compound, space group, case, theory, remark, result
lanthanum calcium oxyborate (010) surface, "Cm, No. 8", -, "HSE06, as a correction to r²SCAN", a learned potential puts a cut that couldn't be used 0.30 J/m² lower, HSE06 electron affinity 0.43 eV; E_vac − E_VBM (HSE06) 6.49 eV
Tb2Ir2Sn, "C2/c, No. 15", "neutral terbium-site vacancy (V_Tb), terbium chemical potential at its upper limit", r2SCAN, -, energy of formation 3.5 eV
NiGa35N36, "P3m1, No. 156", -, r2SCAN, -, largest atomic magnetic moment 1.72 μB; μ_0M_s 0.00 T; energy of the lowest non-ferromagnetic order relative to the ferromagnetic state -8 meV per magnetic atom
Gd3Co4Ge4, "Immm, No. 71", -, r2SCAN, -, ρ 8.65 g/cm^3; energy relative to competing phases 44 meV/atom; cohesive energy Ec 4.76 eV/atom; density of states at the Fermi level 0.34 per eV per atom